DFT results

Task: estimate the ωB97X-D3(BJ) result for the transition state of the gas-phase oxidative addition Rh(EtCp)(CO) + CH3CH2I → Rh(C2H5)(EtCp)I(CO) (singlet path).
Answer: magnitude of the imaginary frequency 410 cm-1 and total Hirshfeld charge on the first reactant's atoms -0.04 e

Q: What does GGA-PBEsol give for randomly placed Si atoms on Al sites in CuAl<sub>2</sub> (space group I4/mcm, No. 140) (11.9 per 100 lattice sites, or 18% of the Al sites)?
A: The root-mean-square displacement of the atoms from their lattice sites is 0.06 Å and the largest principal strain against the perfect crystal at equal volume (in any cell, uncertain by up to 2 points) is 1.3 %.

Task: estimate the r²SCAN+rVV10 result for orthorhombic antipolar HfO<sub>2</sub> (space group No. 61, Pbca) containing magnesium on 6.25% and niobium on 12.5% of its cation sites (stress-free, one quasi-random Hf26Nb4Mg2O64 cell).
Answer: effective coordination number of O 3.4 and mean bond length of O 2.115 Å

Q: What does r²SCAN+rVV10 on r²SCAN geometries give for one impact of a neutral 25 eV Ne atom on rearranged amorphous Si<sub>3</sub>N<sub>4</sub> with F and NH (incident along the normal, aimed at a point 0.1 Å from the highest Si atom, on a line that passes 0.69 Å from F 0.6 Å above the top and 0.10 Å from Si 0.8 Å below the top, slab at 0 K) (remark: not checked against measurements; one trajectory, not a mean; a learned potential made the glass)?
A: The lasting energy change (of the relaxed slab and whatever left it, at rest, over the untouched slab and the free projectile) is 4.13 eV.

Task: estimate the RPBE ΔSCF on r²SCAN+rVV10 geometries result for a C atom (bonded to 2 C, and to 3 Cu of the surface; one of 2 alike) of intact adsorbed 3-hexyne on bare Cu(111) (coverage 0.67 per nm²) (remark: its lab check passed, but had no case like this).
Answer: core-level C 1s binding energy (from the Fermi level, calibrated to one measured line) 283.73 eV

Q: What does rev-vdW-DF2//r²SCAN+rVV10 give for the reaction O-WCl4* + NH3 → O-WCl3(NH2)* + HCl (co-reactant's ligand exchange; following O-H* + WCl5 → O-WCl4* + HCl; the grafted W is bonded to one O and one OH of the surface) on α-cristobalite SiO<sub>2</sub>(101) with 4.9 single Si-OH groups per nm² (1.63 nm² cell) (remark: not checked against measurements)?
A: The adsorption energy before reaction (negative if bound) is -1.58 eV, the reaction energy (from the separated reactants to the separated products) is 0.13 eV, the reaction energy (from the separated reactants to the separated products, at the best site found) is 0.04 eV, the reaction energy (from the separated reactants to the adsorbed products, before desorption) is -0.35 eV and the desorption energy of the gaseous product is 0.48 eV.

Q: What does rev-vdW-DF2//r²SCAN+rVV10 give for the etch step *RuF3 + *F → RuF4(g) (the Ru is an adatom, and takes F from the terrace) on Ru(10-10) with 1.1 F per nm² on its terrace (0.92 nm² cell) (remark: not checked against measurements; a higher saddle may lie on the way; its electronic state is in doubt; r2SCAN+rVV10's magnetism here may be an artefact)?
A: The reverse barrier (from the adsorbed products) is 0.31 eV.

Task: estimate the HSE06 ΔSCF on HSE06+D3(BJ) geometries result for an added Cl atom (bonded to 3 Mo at 2.45 to 2.46 Å; 1.5 Å into the monolayer MoS2 from the interface) at Cl on S's site with added H (charge +2; 0.6 Å into the monolayer MoS2 from the interface) in a stack of single-layer MoS<sub>2</sub> with an amorphous HfO<sub>2</sub> overlayer (remark: atoms' shifts narrowly missed their lab check; one small model of the interface).
Answer: core-level Cl 2p3/2 binding energy (from the valence band maximum of monolayer MoS2, calibrated to one measured line) 199.35 eV

Task: estimate the HSE06 on r²SCAN geometries result for a Ga atom (bonded to 4 O; 3.47 Å from the defect) at an O vacancy holding one H (charge +1; as H on metal; the missing O was bonded to 2 Ga and 1 Zn; nearest metals Ga at 1.7 Å, Zn at 2.1 Å, Ga at 2.4 Å, Zn at 3.5 Å and Zn at 3.6 Å) in amorphous In-Ga-Zn-O (In:Ga:Zn = 1:1:2) (remark: such values missed their lab check; a learned potential made the glass).
Answer: quadrupole coupling C_Q of ⁷¹Ga 13.1 MHz

Task: estimate the PBEsol on HSE06 geometries result for substitutional Ag in C (space group Fd-3m, No. 227) (charge -1, spin 1, about C3v symmetry, nucleus: C with 3 C at 1.47 to 1.50 Å and 1 Ag at 1.90 Å, 1.9 Å from the atom with the most spin, mean of 3 alike).
Answer: isotropic ¹³C hyperfine coupling a 15.4 MHz, axial ¹³C hyperfine coupling b (A∥ = a + 2b) 19.5 MHz and net spin on the atom (in its Voronoi cell) 0.317 electrons

Task: estimate the r²SCAN+rVV10 result for one CH4 molecule in hydrogenated amorphous silicon carbon nitride (SiCN:H) with 21 at.% H (model composition Si<sub>46</sub>N<sub>32</sub>C<sub>26</sub>H<sub>28</sub>) (at one cell's bottleneck, in a ring of 9 Si, 4 C and 5 N atoms, centred 1.18 Å from the nearest atom of the undisturbed glass, closest contact H to H 1.65 Å, at the transition state) (remark: the glass is a bond-switching model; for the intact gas, which may also react with the glass).
Answer: harmonic wavenumber of the guest with the glass held still (7th highest mode) 1380 cm-1, harmonic wavenumber of the guest with the glass held still (8th highest mode) 1340 cm-1, harmonic wavenumber of the guest with the glass held still (9th highest mode) 1320 cm-1, harmonic wavenumber of the guest with the glass held still (10th highest mode) 720 cm-1, harmonic wavenumber of the guest with the glass held still (11th highest mode) 520 cm-1 and harmonic wavenumber of the guest with the glass held still (12th highest mode) 440 cm-1

Q: What does GGA-PBEsol give for one adsorbed W atom on an Mo(211) substrate (remark: the same calculation in r2SCAN+rVV10 missed its lab check on metal adatoms; the adatom is metastable, as it's lower once it enters or rearranges the surface)?
A: The adsorption energy from the free atom (negative if bound) is -7.714 eV.

Q: What does r²SCAN give for interstitial Au in NbN (space group P-6m2) (remark: not checked against measurements; it pushes an atom of N off its site)?
A: The solution energy (against bulk Au) is 13.21 eV.

Task: estimate the r²SCAN result for Ta on Si's site at the Frank partial of vacancy type in Si (space group Fd-3m) (Burgers vector 1/3⟨111⟩, line along ⟨110⟩, fault plane (111), core structure: 5/7 ring, with every atom fourfold, one defect per 15.4 Å of line) (remark: not checked against measurements).
Answer: transition level above the bulk valence band (+1/0, at the core) 0.24 eV, transition level above the bulk valence band (+1/0, in the bulk) 0.15 eV and transition level above the bulk valence band (0/-1, in the bulk) 0.51 eV

Q: What does PBE0-D3(BJ) on r²SCAN+rVV10 geometries give for the reaction In-O + NH3 → In-NH2 + H-O of one molecule with one In-O bond in amorphous InGaZnO<sub>4</sub> network (at one 2.27 Å bond picked for a low product, with the attacked In bonded to 5 O, and the leaving O to 1 Ga, 2 Zn and 1 In at angles of 90°, 95° and 118° to the bond) (remark: a learned potential made the glass; the attacked bond doesn't fully break)?
A: The calculated gap of the cell at Γ (at the transition state) is 3.33 eV and the calculated gap of the cell at Γ (in the product) is 3.37 eV.

Q: What does rev-vdW-DF2 give for CH<sub>3</sub> on Si-terminated C54 TiSi<sub>2</sub>(111) with preadsorbed C<sub>6</sub>H<sub>6</sub> (1.7 nm⁻²) (1.82 nm² cell)?
A: The net Bader charge on the adsorbate is -0.67 e, the work function change on adsorption is -0.09 eV and the highest harmonic wavenumber of the adsorbate is 3015 cm-1.